H-terminated Si(110) (apart from the reaction site), band of the antisymmetric deformation of GeH3 bonded to Si (4 modes per cell) at the reacting site after the step Ge2H6(g) → GeH3* + GeH3* (at two top atoms that face each other across a trough (bare Si and bare Si)), 1.3 nm² per periodic cell; r2SCAN+rVV10 (remark: not checked against measurements; the product may have lower forms); surface-normal component of the infrared intensity per cell: 2.2 km/mol
hydroxylated (101) face of α-cristobalite SiO₂ with 4.9 OH nm⁻² present as single silanols, band of the torsion of OH bonded to Si (mixed with the bend of SeH bonded to Hf; one mode per cell) at the reacting site after the step O-HfCl3* + H2Se → O-HfCl2(SeH)* + HCl (earlier: HfCl4 binds at O-H and loses Cl as HCl), 1.6 nm² per periodic cell; DFT-PBEsol (remark: not checked against measurements; the product may have lower forms; less sure, as it couples to atoms that were held); surface-normal component of the infrared intensity per cell: 0.0 km/mol
β-Si₃N₄(0001) surface terminated with 6.0 NH₂ and 6.0 NH per nm², band of the twist of NH2 bonded to Hf and Si (mixed with the wag of NH2 bonded to Hf and Si; 2 modes per cell) at the reacting site before the step N-H* + N-HfCl3* → (N)2HfCl2* + HCl (earlier: HfCl4 binds at N-H and loses Cl as HCl), 1.5 nm² per periodic cell; DFT-PBEsol (remark: not checked against measurements); surface-normal component of the infrared intensity per cell: 29 km/mol
Ru(0001) (clean), band of the antisymmetric deformation of CH3 bonded to Ru and Si (mixed with the antisymmetric deformation of CH3 bonded to Si; the higher in wavenumber of 2 such; 2 modes per cell) at the reacting site after the step SiHMe3 → SiMe3* + H*, 1.0 nm² per periodic cell; DFT-PBEsol (remark: not checked against measurements; the product may have lower forms); surface-normal component of the infrared intensity per cell: 0.8 km/mol